Simulation summary

According to LDA (VWN), tetragonal BaMgTe2 (P4/mmm) (remark: doubtful: it includes the strain energy of another functional's geometry) has an alloy formation enthalpy from the Fm-3m parent compounds BaTe and MgTe of 236.9 meV/atom.